Compound, Space group, System, Method, Remark, ΔE_sub [eV]
nickel disilicide, Fm-3m, "Co on the Ni site, site fraction 1/16", PET-OMat-S (machine-learned potential), -, -0.64
Ge2Si, C2/m, "Ga on the Ge site (next to 3 Ge and 1 Si), +0.5% biaxial strain in the (001) plane (cubic {311}), 1 in 24 substituted", PET-MAD-S 1.6 (machine-learned potential), -, -0.13
bcc iron, -, "Ni at a substitutional site, site fraction 1/32", PBEsol, -, 0.33
PaSO, F-43m, "P on the S site, site fraction 1/8", PBEsol, -, 1.45
GeSi2N4, Pm, "O substituting for N (site 2 of 8), 1 in 16", SevenNet-0 (machine-learned potential), -, -1.61
CuCoSi2, Pmc21, "Al on the Co site, site fraction 1/8", PBEsol, -, 2.53
ordered Sn0.5Ge0.5S0.5Se1.5, P3m1, "Ta on the Sn site, 1-in-4 doping, with -1.6% equibiaxial strain parallel to (0001)", SevenNet-l3i5+D3(BJ) (machine-learned potential), -, -1.82
HfSeTe, -, "S on the Se site in a sheet, site fraction 1/12", PBEsol, -, -0.42
cubic Ti3Sb, -, "Pb on the Sb site, site fraction 1/8", BLYP, doubtful: it includes the strain energy of another functional's geometry, 1.02
ZrTi3O8, C222, "In substituting for Ti (site 1 of 2), 1 in 9", PBE, doubtful: it includes the strain energy of another functional's geometry, 6.86
Zn2MgO3, Pmm2, "Y on the Mg site, site fraction 1/8", r2SCAN, -, -0.57
Pd2KO3, R-3m, "Ba on the K site, site fraction 1/8", MACE-MPA-0 (machine-learned potential), -, -1.84
rock-salt indium(III) nitride, Fm-3m, "Sb on the In site, site fraction 1/16", PBEsol, doubtful, 1.29
IrAl2, P4/mmm, "Ag on the Ir site, site fraction 1/8", PBEsol, doubtful: it includes the strain energy of another functional's geometry, 2.71
α-lithium nitridoborate, -, "Ge on the B site, site fraction 1/4", PBEsol, doubtful, 4.22
Ga2In4PAs5, P3m1, "S on the As site (site 2 of 5), site fraction 1/15", PBEsol, -, -0.21
gamma-indium monoselenide, R3m, "As on the Se site (site 1 of 2), site fraction 1/14", LDA, doubtful: it includes the strain energy of another functional's geometry, 1.44
NaCl-type lanthanum monoxide, -, "F on the O site, site fraction 1/16", AM05, doubtful: it includes the strain energy of another functional's geometry, 0.94
Ag2Y, I4/mmm, "Sc on the Y site, site fraction 1/9", PET-OMat-S (machine-learned potential), -, 0.21
nickel monoaluminide, R-3m, "Zn on the Al site, site fraction 1/16", PET-OMAD-S (machine-learned potential), -, 0.47
WTaTe4, P-6m2, "Sb on the W site, site fraction 1/4", r2SCAN, doubtful: it includes the strain energy of another functional's geometry, 2.44
ordered Ga0.5Al0.5P0.625As0.375, Cm, "Si on the P site (site 2 of 5), site fraction 1/10", MACE-MPA-0 (machine-learned potential), -, 1.52
cadmium metastannate, R32, "Bi on the Sn site, site fraction 1/6", PET-OMat-S (machine-learned potential), -, 2.00
WNbS3Se, P3m1, "Br on the S site (site 2 of 3), site fraction 1/12", r2SCAN+D3(BJ)+SOC, doubtful: it includes the strain energy of another functional's geometry, 0.85